With TASK, we obtain for a Si dangling bond (backed by three C) with added SH near the interface of SiO2 on the polar faces of 4H-SiC (model 3) (0.7 Å deep in 4H-SiC, interface 1, Si-face (0001) 4H-SiC/SiO$_{2}$) (remark: one site in one model; one charge is only metastable; a lower structure may be missing; the passivant also bonds to other atoms; its rebonding leaves an atom further out short of a bond; its depth differs with its charge; the same calculation in HSE06 missed its lab check) a +2/0 CTL referenced to the 4H-SiC VBM of -0.77 eV.